Hf in place of one Mo atom in the top plane of the Mo(100) surface was studied in rev-vdW-DF2, where its Δz of Hf from the topmost clean-surface atoms (positive outward) equals 0.30 Å, its distance of Hf from the ideal lattice position equals 0.37 Å, its shortest Hf–Mo distance equals 2.83 Å, its net Bader charge of Hf equals 0.85 e and its maximal displacement magnitude among host atoms equals 0.10 Å.